DFT-PBE predicts that monoclinic zirconium(IV) oxide (010) [P21/c] (10.4 Å film) has an electron affinity (EA) of 1.6 eV. As measured, ZrO2 (phase not stated) has an electron affinity of 2.5 eV.
DFT-PBE gives the (110) surface of Ge [Ia-3] (4.9 Å film, hydrogen-capped) an electron affinity (EA) of 3.3 eV.
DFT (LDA) predicts that a sheet of MoSeTe [Cm] (3 layers) (remark: doubtful) has an electron affinity (EA) of 4.1 eV.
DFT-PBE predicts that monoclinic ordered Cd0.25Zn0.75O (010) [Cm] (5.0 Å film) has an electron affinity (EA) of 4.6 eV.
HSEsol predicts that trigonal tellurium (0001) [P3121] (11.9 Å film) has an electron affinity (EA) of 5.5 eV. Experiment gives Te (hexagonal, P3121) an electron affinity of 4.44 eV.
PBE+D3(BJ) gives trigonal tin(IV) oxide (0001) [P3121] (6.3 Å film) an electron affinity (EA) of 6.2 eV. In the lab, SnO2 (P42/mnm) shows an electron affinity of 4.5 eV.
DFT (r2SCAN) gives the (11-20) surface of MgHg2S3 [P3m1] (4.1 Å film) an electron affinity (EA) of 4.0 eV.
DFT (r2SCAN) gives tetragonal tungstia (100) [P4/ncc] (7.9 Å film) an electron affinity (EA) of 6.9 eV. In experiments on WO3 (P21/c), the electron affinity is 6.4 eV.
DFT-PBE gives tetragonal Y2Si3N4O3 (100) [P-421m] (11.4 Å film) an electron affinity (EA) of 2.9 eV.
DFT-PBEsol predicts that orthorhombic K3AuGe4 (100) [Pmmn] (13.1 Å film) has an electron affinity (EA) of 2.5 eV.
hybrid DFT (HSE06) predicts that monoclinic ordered Hf0.5Zr0.5S2 (010) [P21/m] (5.6 Å film) has an electron affinity (EA) of 4.0 eV.
WC predicts that a two-dimensional crystal of rhombohedral SnBiSbTe4 [R3m] (2 layers) (remark: doubtful) has an electron affinity (EA) of 4.3 eV.